DFT results

AMSET without the carriers' screening of phonons (r2SCAN's bands fitted to HSE06's, with spin-orbit coupling) gives tetragonal ZnSiSb$_{2}$ (No. 122) (temperature: 600, bands: hse06, carriers: holes, doping: 19) an intrinsic hole–polar-phonon scattering rate at 600 K of 9.0 per ps and a thermoelectric power from AMSET for 10¹⁹ holes/cm³ at 600 K of 314 μV K⁻¹. AMSET (r2SCAN's bands fitted to HSE06's, with spin-orbit coupling) predicts that rhombohedral P$_{4}$Se$_{3}$ (No. 160) (temperature: 600, bands: hse06, carriers: holes, doping: 21) has an intrinsic hole–polar-phonon scattering rate at 600 K of 37.7 per ps. AMSET without the carriers' screening of phonons (r2SCAN's bands fitted to HSE06's, with spin-orbit coupling) gives Se5S (C2) (temperature: 600, bands: hse06, carriers: holes, doping: 19) an intrinsic hole–polar-phonon scattering rate at 600 K of 40.3 per ps and a thermoelectric power from AMSET for 10¹⁹ holes/cm³ at 600 K of 487 μV K⁻¹. AMSET without the carriers' screening of phonons (r2SCAN's bands fitted to HSE06's, with spin-orbit coupling) predicts that monoclinic Zn$_{2}$Sb$_{3}$As (No. 14) (temperature: 600, bands: hse06, carriers: holes, doping: 19) has an intrinsic hole–polar-phonon scattering rate at 600 K of 22.3 per ps and a thermoelectric power from AMSET for 10¹⁹ holes/cm³ at 600 K of 346 μV K⁻¹.